First-principles data

- tetragonal AgAlSnTe4 in I-4, tetragonal: MS2 effective mass of electrons 0.40 m₀
- ZnSiBiSb in I212121: HSE06 effective mass of electrons 0.02 m₀
- KLaZrSnO6 in I-4, -1% biaxial strain in the (110) plane: PBEsol (remark: doubtful) effective mass of electrons 0.75 m₀
- orthorhombic NaBa2Sr2B3N6 in Fmmm, orthorhombic: AM05 effective mass of electrons 0.39 m₀
- rhombohedral MgCd2Hg2S5 in R3m, rhombohedral, at a pressure of 6 GPa: revTPSS effective mass of electrons 0.10 m₀
- monoclinic Na2ScAsSe2S2 in P2/m, monoclinic, constrained to the Na2ScSbSe2S2 lattice: HSE06 (remark: doubtful) effective mass of electrons 0.27 m₀
- hexagonal PF3 in P63, hexagonal: r2SCAN+D3(BJ) (remark: doubtful) effective mass of electrons 2.39 m₀
- orthorhombic CuAlSnSe4 in Imma, orthorhombic: MS2 effective mass of electrons 0.15 m₀
- K4Au2PBi in Amm2, -2% uniaxial strain along [100]: LAK effective mass of electrons 0.37 m₀
- monoclinic Ge4SSe3 in Pm, monoclinic: LDA (remark: doubtful) effective mass of electrons 0.25 m₀
- LaHfBiO6 in P312: mTASK (remark: doubtful: the run may have ended in a false, metastable or unconverged electronic or spin state) effective mass of electrons 0.87 m₀
- monoclinic H2TeNF5 in P21, monoclinic, at a pressure of 1.5 GPa: rev-vdW-DF2 effective mass of electrons 0.85 m₀
- orthorhombic CClN in Pmmn, orthorhombic, at a pressure of 1.5 GPa: rVV10 effective mass of electrons 0.81 m₀
- tetragonal MgZn7S8 in I-42m, tetragonal: PBEsol effective mass of electrons 0.18 m₀
- trigonal Pb5Se4Te in P-3m1, trigonal: PBEsol effective mass of electrons 0.20 m₀
- perfluoronaphthalene (C10F8): r2SCAN+D3(BJ) (remark: doubtful) effective mass of electrons 7.22 m₀
- ZrSnSe2S2 in P-4, +2.4% biaxial strain in the (110) plane: r²SCAN effective mass of electrons 0.63 m₀
- triclinic Sr10N4SeS3 in P1, triclinic, ε_biax = -2% in the (010) plane: AM05 effective mass of electrons 0.28 m₀
- monoclinic C5FeO5 in C2/c, monoclinic, at a pressure of 6 GPa: LDA effective mass of electrons 4.05 m₀
- monoclinic Ba2YInAg2S2Se4 in C2/m, monoclinic: HSE06 effective mass of electrons 0.24 m₀
- monoclinic Na5AgAs2S8 in Pm, monoclinic, +0.75% uniaxial deformation along [010]: PBEsol effective mass of electrons 0.38 m₀
- trigonal Pb5CdSeTe5 in P3m1, trigonal, ε_biax = -2.4% in the (0001) plane: r²SCAN effective mass of electrons 0.22 m₀
- trigonal ScGaAl2O6 in P-3m1, trigonal, constrained to the ScInAl2O6 lattice: PBEsol effective mass of electrons 0.41 m₀
- orthorhombic Sc2S3 in Fddd, orthorhombic, at a pressure of 1 GPa: HSE06 (remark: doubtful) effective mass of electrons 0.44 m₀
- CO2 in P42/mnm, at 6 GPa: optB88-vdW effective mass of electrons 0.90 m₀
- orthorhombic Ba2Lu2O5 in Ima2, orthorhombic, ε_biax = -0.75% in the (100) plane: PBEsol effective mass of electrons 0.47 m₀
- trigonal Cd2PbSe2Te in P3m1, trigonal: r²SCAN effective mass of electrons 0.19 m₀
- monoclinic LaY2Al3O9 in Cm, monoclinic: r²SCAN effective mass of electrons 1.11 m₀
- triclinic C10H6S2 in P-1, triclinic: r2SCAN+D3(BJ)-ATM effective mass of electrons 1.49 m₀
- cubic K3SeO4F in P-43m, cubic, constrained to the K3TeO4F lattice: PBEsol effective mass of electrons 0.63 m₀
- tetragonal AlHfTaO6 in P42nm, tetragonal, constrained to the AlGeTaO6 lattice: TM effective mass of electrons 0.98 m₀
- orthorhombic TlInCdGeS4 in I222, orthorhombic: LDA effective mass of electrons 0.38 m₀